Calculated properties

At the G0W0 from r2SCAN level, BSeF [Amm2] (start: r²SCAN) shows a minimum direct band gap Eg (G0W0 on r2SCAN) of 4.61 eV and a smallest vertical gap minus band gap by single-shot GW on r2SCAN orbitals of 0.47 eV.

At the r2SCAN level, MoSi2-type Ti2Pd shows an E_form of -0.5 eV/atom.

At the r2SCAN level, ZnBr2 (zinc bromide) [P41212] shows a density of 4.08 g/cc, a decomposition energy ΔEd (compound minus competing phases) of 18 meV atom⁻¹ and a cohesive energy per atom of 2.40 eV/atom. Experiment gives ZnBr2 (I41/acd) a density of 4.21 g/cm³ (298 K) and a cohesive energy of 2.36 eV per atom (heats of formation).

At the r2SCAN level, NaPO3NH3 (monosodium phosphoramidate) [P63] (remark: without LO-TO splitting) shows a highest-frequency Γ mode without LO–TO splitting of 3088 1/cm.

At the r2SCAN+rVV10 level, Na4CdAs2 [R-3m] shows a density of 3.02 g/cc, a decomposition energy ΔEd (compound minus competing phases) of 34 meV atom⁻¹ and a cohesive energy per atom of 2.20 eV/atom.

At the r2SCAN level, SrRhPb3 [I4mm] shows a frequency of the highest optical mode at q = 0 neglecting LO–TO splitting of 184 1/cm, a min. optical phonon freq. of 42 1/cm and an in-phase vibration frequency of Sr and its periodic replicas of 76 1/cm.

According to r2SCAN+rVV10, from the optical spectrum, PdNb2S6 [C2/m] has a plasma frequency ωp of the free electrons of 1.68 eV.

According to PBEsol, for the best-conducting or the mean polarisation, Ba2RhO4 [I4/mmm] (wavelength: 633, thickness: 200) has a lowest plasmon energy (best-conducting or mean polarization) of 1.24 eV.

At the r2SCAN+rVV10 level, LiRaI3 [Cmcm] shows a net spin moment of 0.0 Bohr magnetons per atom.

At the PBEsol level, KTi2Bi2H [P4/mmm] shows a density of 6.65 g/cc and a density of states at the Fermi energy of 0.46 per eV per atom.

According to r2SCAN+rVV10, Hf2NbHS6 [R3m] has a density of 5.54 g/cc, a decomposition energy ΔEd (compound minus competing phases) of 48 meV atom⁻¹ and a cohesive energy per atom of 5.53 eV/atom.

At the r2SCAN+rVV10 level, Cs2NaNbS4 [I-42m] shows a min. optical phonon freq. (Γ point) of 35 1/cm, a highest zone-centre vibrational frequency including the LO shift of 451 1/cm and a mean wavenumber of the polar vibrational modes of 56 1/cm.